(110)-oriented Zr₃ZnIn₂ surface (P4/mmm), 8.7 Å thin film by LDA => work function 4.13 eV
TaMoTe₄, Bi_Te (site 2 of 4) in a sheet, substituted fraction x = 1/24 by HSE (remark: doubtful) => work function 4.99 eV